Calculated properties

Compound  System  Functional  Remark  Result
hydroxylated wurtzite ZnO(0001), with 5.6 bridging OH per nm², after adsorbing 7.4 HCl per nm²  1.08 nm² cell  r2SCAN+rVV10  a rebuilt layer, which a real surface needn't reach; the polar slab has an unscreened field  mean QTAIM (Bader) atomic charge in the starting surface, surface Zn subsequently bonded to 1 added Cl 1.30 e; average Bader charge on surface Zn atoms with 1 added Cl, after surface modification 1.32 e; dbb(Zn–O), mean over intact back bonds, before modification, surface Zn bonded to 1 added Cl 2.018 Å; mean Zn–O back-bond length after modification, intact back bonds of surface Zn bonded to 1 added Cl 2.052 Å
initially bare Al(110), after adsorbing 4.4 Br per nm²  0.90 nm² cell  r2SCAN+rVV10  -  mean QTAIM (Bader) atomic charge in the starting surface, surface Al subsequently bonded to 1 added Br -0.07 e; average Bader charge on surface Al atoms with 1 added Br, after surface modification 0.46 e; average initial length of the Al–Al back bonds left unbroken by the modification, for surface Al atoms that bond to 1 added Br 2.789 Å; average backbond length to Al after the modification for surface Al bound to 1 of the added Br (intact backbonds only) 2.805 Å